Calculated properties

- Rh6BiSbAs3 (space group P-6m2, #187): PBE theoretical E_gap 0.00 eV
- Na2GeBr4 (space group Fmm2, #42): r2SCAN+rVV10 theoretical E_gap 2.43 eV
- InTiTaN4 (indium titanium tantalum nitride) (space group Ima2, #46): r2SCAN theoretical E_gap 1.05 eV
- Mg2Si (magnesium silicide) (space group P-62m, #189): r2SCAN theoretical E_gap 0.00 eV; vs expt.: Mg2Si (Fm-3m): band gap = 0.78 eV (0 K)